beta-Si3N4 (P63/m), Mg on Si's site next to a vacancy of N, on the N site with 3 Si neighbours at a mean 1.73 Å, net spin 0 μB at charge +1 and 1 μB at charge 0 / DFT-HSE06 (remark: one charge is never the lowest (negative U); such barriers missed their lab check, and real ones can be far lower) / electron capture barrier from Marcus theory (initial charge state +1) 0.60 eV / classical h⁺ capture barrier (CCD curve crossing, q_initial = 0) 0.00 eV / hole capture barrier from Marcus theory (initial charge state 0) 0.01 eV
monoclinic hafnium oxide, oxygen interstitial (O_{i}), M_tot = 1 μ_B at q = +1, M_tot = 0 μ_B at q = 0 / HISS (remark: one vibration describes it poorly; such barriers missed their lab check, and real ones can be far lower) / electron capture barrier from Marcus theory (initial charge state +1) 1.73 eV
diamond cubic silicon, scandium interstitial (Sc_{i}), M_tot = 1 μ_B at q = +2, M_tot = 2 μ_B at q = +1 / DD-r²SCAN (remark: the spin is unsure; such barriers missed their lab check, and real ones can be far lower) / electron capture barrier from Marcus theory (initial charge state +2) 1.48 eV / hole capture barrier from Marcus theory (initial charge state +1) 0.76 eV
wurtzite GaN (P63mc), Mn on Ga's site next to a vacancy of Ga, net spin 5 μB at charge 0 and 4 μB at charge -1 / HISS (remark: the spin is unsure; other motions may carry the capture; such barriers missed their lab check, and real ones can be far lower) / electron capture barrier from Marcus theory (initial charge state 0) 0.77 eV
β-Ga2O3 (C2/m), N on O's site, on the O site with 3 Ga neighbours at a mean 1.87 Å, net spin 1 μB at charge 0 and 0 μB at charge -1, in a metastable form at charge -1 / DFT-r2SCAN (remark: the host also self-traps holes; such barriers missed their lab check, and real ones can be far lower) / hole capture barrier from Marcus theory (initial charge state -1) 0.32 eV